hybrid DFT (HSE06) predicts that ordered SnPtS3.5Te0.5 (Cm) has a lattice parameter a of 12.48 Å, a b-axis length of 7.305 Å, a c-axis lattice parameter of 7.360 Å, a crystallographic density D_x of 5.858 g/cc, a mean NN distance of 2.434 Å and a lattice angle β of the conventional cell of 124.1 deg. DFT-PBEsol gives Na2YBiTe3Se (Pm) (-2% biaxial strain in the (010) plane) a softest optical mode frequency at q = 0 (negative if unstable) of 37.97 cm⁻¹, a direction-averaged optical dielectric constant of 9.763 and a n_∞ (orientational average) of 3.124. HSE03+SOC predicts that LaSc2Zn (P4mm) has a calculated E_g of 0.00 eV. hybrid DFT (HSE06) gives ordered K1.5Na0.5Te (P-4m2) a lattice parameter a of 5.658 Å, a c-axis lattice parameter of 7.993 Å, a crystallographic density D_x of 2.567 g/cc and a mean NN distance of 3.445 Å. hybrid DFT (HSE06) predicts that ordered PtAl0.25Ga0.75Ge (P-43m) has a D(E) averaged from about 0.4 eV below to about 0.4 eV above E_F of 0.256 states/eV per atom and a mixing enthalpy with respect to F-43m PtAlGe and F-43m PtGaGe of -0.089 meV per atom. hybrid DFT (HSE06) gives YZnPO (R-3m) a calculated lowest direct bandgap of 2.125 eV. r2SCAN+D3(BJ)-ATM+SOC predicts that BaPdO3 (P63mc) (uniaxially strained by +2.4% along [11-20], zero transverse strain) has a total energy per atom referenced to zero strain of 3.265 meV per atom and a uniaxial stress (tension positive) of 2.811 GPa. hybrid DFT (HSE06) predicts that LaAgSi (I41md) (under biaxial strain of +1.2% in the (001) plane) has a softest optical mode frequency at q = 0 (negative if unstable) of 60.61 cm⁻¹. DFT (LDA) gives MgY2ScC (P4/mmm) (remark: doubtful: it includes the strain energy of another functional's geometry) an E_f of -0.25 eV atom⁻¹. rev-vdW-DF2 predicts that ZrHfNbN3 (P3m1) (-1.5% biaxial strain in the (0001) plane) has a D(E) averaged from about 0.2 eV below to about 0.2 eV above E_F of 0.344 states/eV per atom, a total energy per atom referenced to zero strain of 7.517 meV per atom and a mean in-plane stress (negative in compression) of -6.872 GPa. DFT-PBEsol gives Th2P2Se (P-3m1) a mean atomic volume of 25.0 Å3/atom. r2SCAN+D3(BJ)-ATM gives ordered LiIn0.5Al0.5SeS (C2) a conduction-band effective mass of 0.26 m_0.